Simulation summary

HSE06 hybrid DFT gives arsenic pentafluoride (P6$_3$/mmc) a calculated band gap of 7.7 eV. r2SCAN meta-GGA predicts that Pa$_3$N$_4$ (I-43d) (remark: the magnetic order is undecided) has a largest atomic moment of 0.23 μB, a magnetisation of 0.00 T, a size of the spin polarisation at Fermi level of 0.00 % and a lead of parallel spins over the best other order of -0.6 meV per magnetic atom. r²SCAN+rVV10 predicts that InScPt$_2$Te$_5$ (I4/mcm) has a formation energy of -0.4 eV per atom. r2SCAN meta-GGA predicts that SnZnV$_6$ (P4/mmm) has a volume of 15 Å³ per atom. r²SCAN+rVV10 gives HfPdBi$_2$Se$_6$ (P2$_1$) a volume of 26 Å³ per atom. r²SCAN+rVV10 predicts that In$_3$As$_4$F$_9$ (R-3m) has a volume of 22 Å³ per atom. r²SCAN+U predicts that Sc2O3 (R-3) (no spin) has a density of 3.84 g/cm³. Experiment gives Sc2O3 (cubic, Ia-3) a density of 3.864 g/cm³ (298 K). r2SCAN meta-GGA predicts that Al$_5$Sr$_3$P (Amm2) has a volume of 26 Å³ per atom.